First-principles data

LaBi2FeO6 (space group R3, rhombohedral), at 20 GPa
functional: BLYP
largest atomic spin magnetic moment: 3.916 μB

MgZn2Te3 (space group P3m1, trigonal)
functional: r2SCAN meta-GGA
calculated smallest direct gap: 1.839 eV

wurtzite AlN (space group P63mc), on the lattice of GaN
functional: DFT (PBE)
average distance from each atom to its closest neighbor: 1.964 angstrom
mean bond length between the Al site and its 4 nearest neighbours: 1.970 angstrom

Ti5SiN8 (space group I-4, tetragonal)
functional: DFT (PBE)
CBM effective mass: 1.29 m₀

ordered Ti0.5Zr0.5C (space group P4/mmm, tetragonal)
functional: r2SCAN meta-GGA
DOS near E_F (about ±0.2 eV): 0.131 states/eV per atom
Hill shear modulus: 176.2 GPa
Hill-averaged Young's modulus: 423.8 GPa
C11: 467.9 GPa
C12: 129.3 GPa
C13: 113.1 GPa

ordered NiSi0.25Ge0.75 (space group Pm, monoclinic), -1% uniaxial strain along [010]
functional: DFT (PBEsol)
lattice parameter a: 5.283 angstrom
lattice parameter b: 3.399 angstrom
length of lattice vector c: 5.698 angstrom
crystallographic density D_x: 7.803 g/cc
average distance from each atom to its closest neighbor: 2.309 angstrom
d_min(Si–first shell): 2.259 angstrom

ReWMo2O12 (space group I4mm, tetragonal)
functional: MACE-MPA-0 (machine-learned potential)
average volume per atom: 14.4 Å³/atom

ordered Ta0.75Nb0.25 (space group Fm-3m, cubic)
functional: r2SCAN meta-GGA
minimum optical phonon frequency ω_min at the Γ point (imaginary modes negative): 121.6 cm^-1